Calculated properties

transition-state theory on rev-vdW-DF2//r2SCAN+rVV10 run on Si(100)-(2×1) with a monolayer of hydrogen (one H on every dimerized Si), reaction Si-H* + Pt(acac)2 → Si-Pt(acac)* + Hacac (ligand exchange on a hydrogen-ended surface), 1.18 nm² supercell (remark: not checked against measurements; a higher saddle may lie on the way; crowded by its periodic images) finished: common logarithm of the rate coefficient in s⁻¹ for reaction from the adsorbed state at T = 100 °C = -1.4, common logarithm of the rate coefficient in s⁻¹ for reaction from the adsorbed state at T = 200 °C = 1.6, common logarithm of the rate coefficient in s⁻¹ for reaction from the adsorbed state at T = 300 °C = 3.6, common logarithm of the rate coefficient in s⁻¹ for reaction from the adsorbed state at T = 400 °C = 5.0